First-principles data

With GGA-PBEsol, we obtain for the band of the antisymmetric C-H stretch of CH2 bonded to C and Si (mixed with the antisymmetric C-H stretch of CH2 bonded to two C; one mode per cell) at the reacting site after the step O-H* + Si(nPr)Cl3 → O-Si(nPr)Cl2* + HCl on amorphous SiO<sub>2</sub> with 4.1 OH/nm² (1.5 nm² cell) (remark: one small patch, and a learned potential made the glass; the product may have lower forms) an average length of the stretching bonds of 1.108 angstrom.

Calculations on the band of the symmetric B-Cl stretch of Cl bonded to B (mixed with the motion of the slab's own bonds; Si-B stretch of B bonded to two Cl and Si; one mode per cell) at the reacting site after the step Si-H* + BCl3 → Si-BCl2* + HCl on H-saturated Si(100)-2×1 (two H per dimer, one on each Si) (1.2 nm² cell) with r²SCAN+rVV10 (remark: the product may have lower forms) yield an average length of the stretching bonds of 1.750 angstrom and a bond-projected interatomic force constant in Cartesian coordinates of 17.1 eV/Å².